First-principles data

[r2SCAN+rVV10] C8H7BF3K [#29]: first-neighbor distance r(C–H) = 1.08 Å, dNN(C–C) = 1.34 Å, first-neighbor distance r(B–F) = 1.42 Å, first-neighbor distance r(K–F) = 2.60 Å
[r2SCAN meta-GGA] Y2NiPd3Ge4 [P-4m2]: first-neighbor distance r(Pd–Ge) = 2.44 Å, first-neighbor distance r(Ni–Ge) = 2.45 Å, first-neighbor distance r(Y–Ge) = 3.16 Å
[r2SCAN meta-GGA] Hf3Zr3AlSb2 [#189]: first-neighbor distance r(Hf–Al) = 2.70 Å, first-neighbor distance r(Hf–Sb) = 2.92 Å, first-neighbor distance r(Zr–Al) = 3.02 Å
[r2SCAN meta-GGA] Cs4PbNp3O12 [#229]: first-neighbor distance r(Np–O) = 1.91 Å, first-neighbor distance r(Pb–O) = 2.53 Å, first-neighbor distance r(Cs–O) = 3.13 Å
[r2SCAN meta-GGA] Cu2AgGa2 [#65]: first-neighbor distance r(Cu–Ga) = 2.50 Å, first-neighbor distance r(Cu–Ag) = 2.69 Å
[r2SCAN meta-GGA] TiPd6Cu5 [#65]: first-neighbor distance r(Pd–Cu) = 2.60 Å, first-neighbor distance r(Ti–Pd) = 2.61 Å
[r2SCAN meta-GGA] HfCoGe [Pnma]: first-neighbor distance r(Co–Ge) = 2.37 Å, first-neighbor distance r(Hf–Co) = 2.75 Å
[r2SCAN meta-GGA] Ni8Rh6Pt [#2]: first-neighbor distance r(Ni–Rh) = 2.50 Å, dNN(Rh–Rh) = 2.55 Å, first-neighbor distance r(Ni–Pt) = 2.60 Å
[r2SCAN meta-GGA] LaMg2H7 [#92]: first-neighbor distance r(Mg–H) = 1.91 Å, first-neighbor distance r(La–H) = 2.37 Å
[r2SCAN meta-GGA] SrHfS3 [#161]: first-neighbor distance r(Hf–S) = 2.50 Å, first-neighbor distance r(Sr–S) = 2.96 Å
[r2SCAN meta-GGA] Ca3P3N7 [#13]: first-neighbor distance r(P–N) = 1.58 Å, first-neighbor distance r(Ca–N) = 2.32 Å
[r2SCAN meta-GGA] Ba2IrAgC [P4/mmm]: first-neighbor distance r(Ir–C) = 1.93 Å, first-neighbor distance r(Ba–C) = 2.94 Å, first-neighbor distance r(Ba–Ag) = 3.52 Å
[r2SCAN meta-GGA] antiperovskite Fe3SnC: first-neighbor distance r(Fe–C) = 1.96 Å, first-neighbor distance r(Fe–Sn) = 2.78 Å
[r2SCAN meta-GGA] LaFe2GeC [Cmcm]: first-neighbor distance r(Fe–C) = 1.85 Å, first-neighbor distance r(Fe–Ge) = 2.53 Å, first-neighbor distance r(La–C) = 2.73 Å
[r2SCAN meta-GGA] AgIn2Sn [#123]: first-neighbor distance r(Ag–In) = 3.02 Å, dNN(Sn–Sn) = 3.24 Å
[r2SCAN meta-GGA] Ni2Ga2Sn [#164]: first-neighbor distance r(Ni–Ga) = 2.37 Å, first-neighbor distance r(Ni–Sn) = 2.55 Å